- baddeleyite-type HfO2, silicon–copper defect pair (Si_Hf–Cu_i), energetically preferred configuration in each charge state: r2SCAN (remark: not checked against measurements) relaxation volume (charge +2, Fermi level at the valence band top) -0.5 Å³, relaxation volume (charge +2, Fermi level at the conduction band bottom) 1.3 Å³
- beta-Si3N4 (P6_3/m, No. 176), germanium dopant on a nitrogen site, energetically preferred configuration in each charge state: r2SCAN (remark: not checked against measurements) relaxation volume (charge +3, Fermi level at the valence band top) 4.1 Å³, relaxation volume (charge +3, Fermi level at the conduction band bottom) 11.0 Å³, slope of the formation energy with tensile biaxial strain in the (001) plane (charge +3, Fermi level at the valence band top) -302 meV/%, slope of the formation energy with tensile strain under uniaxial stress along [100] (charge +3, Fermi level at the valence band top, minimum over orientations) -140 meV/%, slope of the formation energy with tensile strain under uniaxial stress along [100] (charge +3, Fermi level at the valence band top, maximum over orientations) -16 meV/%
- Si-I, substitutional zinc atom, energetically preferred configuration in each charge state: HSE06 (remark: the spin is unsure) relaxation volume (charge 0) 3.6 Å³, slope of the formation energy with tensile biaxial strain in the (001) plane (charge 0) -28 meV/%, slope of the formation energy with tensile strain under uniaxial stress along [110] (charge 0, minimum over orientations) -41 meV/%, slope of the formation energy with tensile strain under uniaxial stress along [110] (charge 0, maximum over orientations) 15 meV/%
- theta-Al2O3, silicon–vacancy defect pair (Si_Al–v_Al), energetically preferred configuration in each charge state: r2SCAN (remark: not checked against measurements) relaxation volume (charge -2, Fermi level at the valence band top) -2.7 Å³, relaxation volume (charge -2, Fermi level at the conduction band bottom) -17.0 Å³, slope of the formation energy with tensile biaxial strain in the (001) plane (charge -2, Fermi level at the valence band top) 154 meV/%, slope of the formation energy with tensile strain under uniaxial stress along [100] (charge -2, Fermi level at the valence band top) -86 meV/%
- 4H-SiC, oxygen–phosphorus defect pair (O_C–P_Si), energetically preferred configuration in each charge state: DD-r2SCAN (remark: not checked against measurements) relaxation volume (charge +2, Fermi level at the valence band top) -0.3 Å³, relaxation volume (charge +2, Fermi level at the conduction band bottom) 0.6 Å³, slope of the formation energy with tensile biaxial strain in the (001) plane (charge +2, Fermi level at the valence band top) -122 meV/%, slope of the formation energy with tensile strain under uniaxial stress along [100] (charge +2, Fermi level at the valence band top, minimum over orientations) -96 meV/%, slope of the formation energy with tensile strain under uniaxial stress along [100] (charge +2, Fermi level at the valence band top, maximum over orientations) 47 meV/%
- alpha-GaN, phosphorus–vacancy defect pair (P_N–v_N), energetically preferred configuration in each charge state: r2SCAN (remark: not checked against measurements) relaxation volume (charge 0) 11.8 Å³, slope of the formation energy with tensile biaxial strain in the (001) plane (charge 0) -192 meV/%, slope of the formation energy with tensile strain under uniaxial stress along [100] (charge 0, minimum over orientations) -90 meV/%, slope of the formation energy with tensile strain under uniaxial stress along [100] (charge 0, maximum over orientations) -14 meV/%
- C54 TiSi2 (Fddd), Sb on Ti's site: r2SCAN (remark: not checked against measurements) relaxation volume 12.7 Å³, slope of the formation energy with tensile biaxial strain in the (001) plane -116 meV/%, slope of the formation energy with tensile strain under uniaxial stress along [100] -14 meV/%
- zircon-type ZrSiO4, vacancy–hydrogen defect pair (v_Zr–H_i), energetically preferred configuration in each charge state: HSE06 (remark: not checked against measurements) relaxation volume (charge -1, Fermi level at the valence band top) 5.3 Å³, relaxation volume (charge -1, Fermi level at the conduction band bottom) 0.9 Å³, slope of the formation energy with tensile biaxial strain in the (001) plane (charge -1, Fermi level at the valence band top) -36 meV/%, slope of the formation energy with tensile strain under uniaxial stress along [100] (charge -1, Fermi level at the valence band top, minimum over orientations) -76 meV/%, slope of the formation energy with tensile strain under uniaxial stress along [100] (charge -1, Fermi level at the valence band top, maximum over orientations) 41 meV/%